[DFT-r2SCAN] Mg1 Na2 O8 P2 Sr1 in No. 15: ε_s = 9.2
[DFT-r2SCAN] Li3 O4 Ta1 in No. 13, at 300 K: intragrain lattice thermal conductivity along a for a grain size of 100 nm = 2.6 W/m·K, lattice thermal conductivity κ_L of an individual 100 nm crystallite along the b axis = 2.2 W/m·K, lattice thermal conductivity κ_L of an individual 100 nm crystallite along the c axis = 3.2 W/m·K
[r2SCAN + SOC] C in R-3m (remark: The undoped crystal's own electrons and holes change the coefficient by 10 μV/K or more up to 10²⁰ per cm³ at 300 K, up to 10²⁰ at 600 K and up to 10²⁰ at 900 K, and the second set's often at heavier doping and lower temperature too. Those values, of which some even have their sign reversed, hang on the overlap, and on giving electrons and holes the same relaxation time. r2SCAN can close a real gap. HSE06 gives these bands no gap): carrier concentration n = p in the undoped material at 300 K = 3.2e+19 per cm³, carrier concentration n = p in the undoped material at 600 K = 5.6e+19 per cm³, carrier concentration n = p in the undoped material at 900 K = 8.1e+19 per cm³
[DFT-r2SCAN] Gd1 K3 O8 V2 in No. 11: saturation magnetisation μ_0M_s = 0.38 T
[r2SCAN + SOC] Au1 N1 Sr2 in No. 63, free carriers (electrons) (remark: The undoped crystal's own electrons and holes change the coefficient by 10 μV/K or more up to 10²⁰ per cm³ at 300 K, up to 10²⁰ at 600 K and up to 10²⁰ at 900 K, and the second set's often at heavier doping and lower temperature too. Those values hang on the gap, and on giving electrons and holes the same relaxation time. r2SCAN can close a real gap. HSE06 gives these bands a gap of 0.05 eV): thermoelectric power at 600 K and a carrier density of 1e+18 cm⁻³ = -44 μV/K, thermoelectric power at 600 K and a carrier density of 1e+19 cm⁻³ = -48 μV/K, thermoelectric power at 600 K and a carrier density of 1e+20 cm⁻³ = -81 μV/K, thermoelectric power at 600 K and a carrier density of 1e+21 cm⁻³ = -38 μV/K
[DFT-r2SCAN] Cu3 Se2 Ta1 Te2 in No. 35: index of refraction for a-polarized light = 2.869, refractive index for light polarized along the b axis = 2.759, refractive index for polarisation parallel to the c-axis = 2.766
[DFT-HSE06] Ba2 Ir1 Mn1 O6 in No. 225: clamped-ion dielectric permittivity ε(∞) = 6.11, n = 2.47, birefringence magnitude = 0.000, optical reflectivity at photon energies below E_g = 0.180, electronic polarizability α_e = 20.4 Å³ per formula unit
[DFT-r2SCAN] Al1 Mn1 S7 Y3 in No. 173: theoretical E_g = 1.82 eV
[r2SCAN+rVV10] S8 Sb3 Ti1 in No. 166, at 300 K: 50% thermal conductivity accumulation frequency at 100 nm grain size = 52 1/cm, 90% thermal conductivity accumulation frequency at 100 nm grain size = 145 1/cm
[DFT-r2SCAN] Bi4CrS7 in C2/m (remark: has imaginary modes): largest imaginary phonon frequency = -145 1/cm
[DFT-r2SCAN] C3 Cr2 Tm2 in No. 12: shortest Cr–C bond length = 1.88 angstrom, shortest Tm–C bond length = 2.40 angstrom
[r2SCAN+rVV10] LiTcO4·3H2O in No. 186 (remark: without LO-TO splitting): maximum zone-center phonon frequency (no LO-TO splitting) = 3617 1/cm
[DFT-r2SCAN] YbCuAl2 in R-3m: average volume per atom = 17.7 Å³ per atom
[HSE06 + SOC] Be2 Ge1 P4 Si1 in No. 82: intrinsic a-axis conductivity per unit relaxation time (σ_a/τ) at T = 900 K = 0.00042 ×10¹⁸ per Ω m s, undoped electrical conductivity over relaxation time along the c axis at 900 K = 0.00036 ×10¹⁸ per Ω m s
[DFT-r2SCAN] La4RhO7 in C2/m: mean phonon frequency = 265 1/cm, Debye temp. (from avg. phonon frequency) = 509 K, widest gap in the phonon density of states = 28 1/cm, zero-point energy (ZPE) = 49.3 meV per atom, specific heat capacity at constant volume c_V (T = 298 K) = 0.331 J g⁻¹ K⁻¹
[DFT-r2SCAN] Cr2 N1 in No. 162, at 600 K: third-order force as a percentage of the second-order force for classical thermal displacements = 26, 100 × τ_4ph⁻¹/τ_total⁻¹ for heat-carrying modes = 25, coherences' conductivity κ_C as a percentage of total lattice thermal conductivity = 3